First-principles data

phosphosilicate glass with one P to eight Si (modelled as Si32P4O74), reaction P-O + H2 → P-H + H-O of one molecule with one P-O bond, at one 1.57 Å bond picked as typical, with the attacked P bonded to 4 O, and the leaving O to 1 P and 1 Si at an angle of 153° to the bond, at the transition state by r²SCAN+rVV10 (remark: the glass is a bond-switching model; the highest of 2 saddles; the H passes by way of another atom; a higher saddle may lie on the way) → attacked-P Bader charge 3.70 e, Bader charge on the leaving O atom -1.60 e, Bader effective charge of the attacking H atom from the molecule -0.43 e, Bader charge of the transferred hydrogen 0.44 e
a-SiO2 with a surface OH coverage of 4.1 per nm², H2O adsorbed on a full inhibitor layer of benzotriazole (bound by benzotriazole + OH* → C6H4N3* + H2O; 2.1 per nm²), 1.45 nm² cell, gas at 10 Pa by transition-state theory on optB88-vdW//r²SCAN+rVV10 (remark: r2SCAN+rVV10 missed its lab check on layers' densities and losses; one patch of a glass that a learned potential made; the slab has a lower form) → log10 of the equilibrium fractional coverage by the intact molecule at 250 °C, ignoring reactions -6.3
native copper oxide modeled as Cu2O(100) with 5.6 bridging OH nm⁻², reaction butanal → C4H7O* + H* (as an enolate), 1.43 nm² cell by optB88-vdW//r²SCAN+rVV10 (remark: r2SCAN+rVV10 missed its lab check on barriers; a lower path may exist) → activation energy from the adsorbed state 1.57 eV, transition-state energy referenced to the reactants at infinite separation 0.81 eV
low-density amorphous InGaZnO4 (5.53 g/cm³), mean spectrum of 8 random O atoms, defect-free, quenched sample 2, 1 eV broadening, energy scale calibrated to ZnO's measured peak by LAK with a full core hole on r²SCAN geometries (remark: not checked against measurements; a learned potential made the glass) → oxygen K-edge photoabsorption cross section at peak 1 of 2 0.90 Mb, σ_peak (O K-edge, 2nd of 2 peaks) 0.39 Mb
gas-phase dissociation S(OMe)2⁻ → S(OMe) + OCH3⁻ by ωB97M-V//ωB97X-D3(BJ) (remark: not checked against measurements) → 0 K dissociation energy 1.28 eV
gas-phase dissociative electron attachment e⁻ + EtPO3H2 → CH3CHP(O)(OH)2⁻ + H, parent molecule: ethylphosphonic acid by PBE0-D3(BJ)//ωB97X-D3(BJ) (remark: not checked against measurements) → thermochemical onset at 0 K 2.63 eV
Al(CH3)2Cl/ZrN(100) (clean surface), coverage 0.73 per nm², intact by vdW-DF2 → minimum Cl-Zr distance between adsorbate Cl and surface Zr 2.75 Å
gas-phase dissociative ionization e⁻ + c-C5F10 → C5F9⁺ (SMILES F[C]1C(F)(F)C(F)(F)C(F)(F)C1(F)F) + F + 2 e⁻, parent molecule: decafluorocyclopentane by PBE0-D3(BJ)//ωB97X-D3(BJ) → thermochemical onset at 0 K 14.71 eV
beta-silicon nitride [#176], germanium atom occupying a nitrogen lattice site (Ge_N), charge +2, spin 1/2, on the N site with 3 Si at a mean 1.73 Å, about C1 symmetry, nucleus: Si with 3 N at 1.69 to 1.72 Å and 1 Ge at 2.23 Å, 2.23 Å from the atom with the most spin by HSE06 (remark: this charge is never the stable one; the isotropic part lacks core polarization) → A_iso(²⁹Si) -17.4 MHz, axial spin-dipolar term b of the ²⁹Si A-tensor (A∥ = a_iso + 2b) -4.34 MHz
amorphous indium gallium oxide with an atomic In:Ga ratio of 1:5, O atom (bonded to 3 Ga at 1.86 to 1.93 Å) (the lower in coupling of 2 such), defect-free, quenched sample 1 by LAK on r²SCAN geometries (remark: such values missed their lab check; a learned potential made the glass) → ¹⁷O quadrupolar coupling constant C_Q 5.13 MHz
gas-phase dissociative ionization e⁻ + NHMe → NMe⁺ (rearranged) + H + 2 e⁻, parent molecule: methylaminyl radical by PBE0-D3(BJ)//ωB97X-D3(BJ) (remark: not checked against measurements) → thermochemical onset at 0 K 11.15 eV
silicon, substitutional zinc impurity (Zn_Si), charge 0, spin 1, about C3v symmetry, nucleus: Si with 4 Si at 2.33 to 2.36 Å, 3.95 Å from the atom with the most spin, mean of 3 alike by HSE06 (remark: the ground state is unsure; sensitive to the k-mesh) → ∫(ρ↑ − ρ↓) dV over the atom's Voronoi cell 0.010 electrons, s contribution to the site's PAW-sphere spin magnetisation -0.001 electrons, PAW-sphere p spin population of the atom 0.002 electrons, N_d↑ − N_d↓ in the atom's PAW sphere 0.002 electrons
m-hafnium oxide, selenium atom occupying an oxygen lattice site (Se_O), on the O site with 3 Hf neighbours at a mean 2.08 Å, net spin 0 μB at charge 0 and 1 μB at charge -1 by DD-r²SCAN (remark: from an extrapolated curve; such barriers missed their lab check, and real ones can be far lower) → height of the crossing point above the initial-state minimum in the configuration coordinate diagram, electron capture at q = 0 0.01 eV, electron capture barrier from Marcus theory (initial charge state 0) 0.03 eV
CH3NHCH2* dissociation to CH3NHCH* + H* at the (110) surface of tungsten by harmonic transition-state theory on r²SCAN+rVV10//rev-vdW-DF2 (remark: the same calculation in rev-vdW-DF2 missed its lab check on barriers) → log10(k_f/s⁻¹) at 200 °C 9.4, log10(k_f/s⁻¹) at 300 °C 10.1, log10(k_f/s⁻¹) at 400 °C 10.6, log10 of the reverse rate constant in s⁻¹ at 300 °C, per site at unit coverages 4.1
Co/Si-terminated CoSi(100) with one Si atom 0.6 Å below the surface replaced by Sn, Sn relaxes off the site by RPBE on rescaled rev-vdW-DF2 geometries (remark: the same calculation in rev-vdW-DF2 missed its lab check on pure metals; the clean slab may be magnetic) → Sn-for-Si substitution energy vs. α-Sn(s) and Si(s) 0.98 eV
amorphous indium gallium oxide with an atomic In:Ga ratio of 1:1, In atom (bonded to 5 O; 3.92 Å from the defect) at an O vacancy holding two H (charge 0; as two H on metals; the missing O was bonded to 2 In and 1 Ga; nearest metals Ga at 1.9 Å, In at 2.1 Å, In at 2.2 Å, Ga at 3.6 Å and In at 3.7 Å) by LAK on r²SCAN geometries (remark: such values missed their lab check, which had only other elements; a learned potential made the glass; the sign means little, as η is near 1) → ¹¹⁵In NMR quadrupolar coupling parameter C_Q 150 MHz
β-gallium oxide [#12], phosphorus atom occupying an oxygen lattice site (P_O), charge 0, spin 1/2, on the O site with 3 Ga at a mean 1.91 Å, about Cs symmetry, nucleus: Ga with 3 O at 1.83 to 1.84 Å and 1 P at 2.20 Å, 2.2 Å from the atom with the most spin by PBEsol on HSE06 geometries (remark: this charge is never the stable one; the isotropic part lacks core polarization) → ⁶⁹Ga isotropic hyperfine coupling -50.0 MHz, dipolar hyperfine coupling T(⁶⁹Ga) (A∥ = A_iso + 2T) 3.72 MHz
exchange reaction TiBr4(g) + SiH2Cl2(g) → TiHBr3(g) + SiHBrCl2(g) by transition-state theory with Eckart tunneling on PW6B95-D3(BJ)//ωB97X-D3(BJ) (remark: not checked against measurements; part of the path wasn't followed, so the barrier may be higher) → decadic logarithm of the reaction rate constant in cm³ per molecule per second at 100 °C in the high-pressure limit -29.0, decadic logarithm of the reaction rate constant in cm³ per molecule per second at 200 °C in the high-pressure limit -25.9, decadic logarithm of the reaction rate constant in cm³ per molecule per second at 300 °C in the high-pressure limit -24.0, decadic logarithm of the reaction rate constant in cm³ per molecule per second at 400 °C in the high-pressure limit -22.5
gas-phase dissociative ionization e⁻ + ReO3(OMe) → ReO2(OMe)⁺ + O + 2 e⁻ by ωB97M-V//ωB97X-D3(BJ) (remark: not checked against measurements) → thermochemical onset at 0 K 14.78 eV
the reaction Ru(PhEt)(chd)* + O* → Ru(cyclo[C(CH2CH2)CHCHCHCHCH])(chd)* + OH* on Ru(10-15), PhEt: ethylbenzene, chd: 1,3-cyclohexadiene by r²SCAN+rVV10//rev-vdW-DF2 (remark: the same calculation in rev-vdW-DF2 missed its lab check; a bond is so stretched that an adsorbate may be little more than its pieces; the barrier may be far too high, as the path may not begin at the reactant's lowest pose) → activation barrier with respect to the separately adsorbed reactants 1.86 eV
O-site N in amorphous In-Zn mixed oxide ([In]:[Zn] = 1:5), at an O site originally bonded to Zn at 1.90 Å, Zn at 1.91 Å, Zn at 1.92 Å, In at 2.30 Å, Fermi level at the conduction band minimum, against ½N2 and ½O2 by HSE06 (relaxed in HSE06) (remark: a learned potential made the glass; not checked against measurements, and a related check on crystals missed; one site in one model; may include the glass's own relaxation) → E_form, charge state +1 5.73 eV, E_form, charge state -1 3.95 eV
NH2CH2CH2NH* on Al/Ni-terminated NiAl(110) by optB88-vdW//rev-vdW-DF2 (remark: the same calculation in rev-vdW-DF2 missed its lab check) → E_form (ref. NH3(g), CH4(g), H2(g)) 1.05 eV
In-Ga-Zn oxide (amorphous, 1:3:6 metal atomic ratio), O atom (bonded to 2 Ga and 2 Zn; 2.62 Å from the defect) at an O vacancy (charge +2; the missing O was bonded to 1 Ga and 3 Zn; nearest metals Zn at 2.1 Å, Zn at 2.4 Å, Ga at 2.5 Å, Ga at 2.9 Å and Zn at 3.2 Å) by HSE06 on r²SCAN geometries (remark: such values missed their lab check; a learned potential made the glass; the structure isn't a minimum in HSE06; includes a lasting rearrangement of the glass) → ¹⁷O quadrupolar coupling constant C_Q 3.66 MHz
gaseous PtOCl2⁻, doublet, anion of: dichlorooxoplatinum by ωB97X-D3(BJ) → zero point energy (ZPE) 0.112 eV
acid dissociation [Ir(OH)2(H2O)4]²⁺ ⇌ [Ir(OH)3(H2O)3]⁺ + H⁺ in water by r²SCAN-D4/SMD//B3LYP-D4 with no outer waters and a literature proton hydration energy (remark: the same calculation in ωB97M-V/SMD missed its lab check; the method's mean absolute error on like measurements is 4.0 log units) → pK_a at 25 °C -3.0
gas-phase dissociation V(OiPr)3⁻ → V(OiPr)2⁻ + OiPr by ωB97M-V//ωB97X-D3(BJ) (remark: not checked against measurements) → 0 K dissociation energy 3.98 eV
gaseous TiF4(PMe3), name: tetrafluoro(trimethylphosphine)titanium by ωB97M-V without VV10//ωB97X-D3(BJ) → molecular dipole moment 6.22 D
H loss from SiH2Br2* to give SiHBr2* and H* on the Si-terminated (10-11) facet of hexagonal-phase MoSi2 by harmonic transition-state theory on rev-vdW-DF2 (remark: this method missed its lab check on barriers; the saddle is mainly another motion than the bond's breaking; further bonds break past the saddle) → log10(k_f/s⁻¹) at 200 °C 9.9, log10(k_f/s⁻¹) at 300 °C 10.3, log10(k_f/s⁻¹) at 400 °C 10.5, log10 of the reaction probability per incident gas molecule at 300 °C -2.1
oxygen vacancy (V_O) close to the interface between amorphous Al2O3 and amorphous In3GaZn2O8, 1.4 Å into the amorphous Al2O3 from interface 2, total charge 0, reaction: the O vacancy + H2 → 2 H on its cations by r²SCAN+rVV10 (remark: one path at one site in one model; the reactants have a lower arrangement; not checked against measurements) → barrier for the forward reaction 0.67 eV, energy difference between final and initial states, E_f − E_i -1.60 eV
gaseous Co(CO)⁻, triplet, anion of: carbonylcobalt by PBE0-D3(BJ)//ωB97X-D3(BJ) (remark: the singlet is spin-contaminated, so the true gap is probably about twice this) → E(singlet) − E(triplet) 0.26 eV
gas-phase reaction Sn(NEt2)4 + H2O → Sn(NEt2)3(OH) + HNEt2 by r²SCAN-D4//PBE0-D3(BJ) (remark: not checked against measurements) → enthalpy of reaction at 298 K -42.3 kJ mol⁻¹
wurtzite AlN with 8.33% Ca and 8.33% Hf on the cation sublattice, (0001) film at +3% biaxial strain, one quasi-random Al40Ca4Hf4N48 cell by LDA (remark: the same calculation in r2SCAN+rVV10 missed its lab check) → high-frequency dielectric constant perpendicular to the c axis 5.01, ε∞ (E ∥ c) 5.28